4H-SiC [P63mc], He migration by the interstitial mechanism, path: the lowest for long-range travel within one plane, charge 0 | hybrid DFT (HSE06) (remark: a rival form or path lies close; not checked against measurements) | lowest principal value of the saddle's elastic dipole less the ground state's orientation average (positive if it expands the crystal) -4.8 eV | middle principal value of the saddle's elastic dipole less the ground state's orientation average (positive if it expands the crystal) 5.6 eV | highest principal value of the saddle's elastic dipole less the ground state's orientation average (positive if it expands the crystal) 8.7 eV
polar orthorhombic HfO2 [Pca2_1, No. 29], Cr_i diffusion, path: the lowest for long-range travel along one line, charge +3 | hybrid DFT (HSE06) (remark: the supercell may bias an open shell's anisotropy; not checked against measurements) | lowest principal value of the saddle's elastic dipole less the ground state's orientation average (positive if it expands the crystal) -18.8 eV | middle principal value of the saddle's elastic dipole less the ground state's orientation average (positive if it expands the crystal) -9.0 eV | highest principal value of the saddle's elastic dipole less the ground state's orientation average (positive if it expands the crystal) 12.5 eV